CaY₂InS (P4/mmm) (at the lattice parameters of CaLa₂InS) was studied in PBEsol (remark: without LO-TO splitting), where its ω_max(Γ) equals 407 cm^-1.
Pt₄Ni (C2/m) was studied in HSE06 (remark: doubtful: the cell isn't fully relaxed), where its computed bandgap energy equals 0.00 eV.
Within PBEsol, Ge₂AlTaO₆ (Pmm2) is found to have an average electron effective mass of 0.39 m_e.
Co₅As (Cmmm) was studied in HSE06 (remark: doubtful: the cell isn't fully relaxed), where its computed bandgap energy equals 0.00 eV.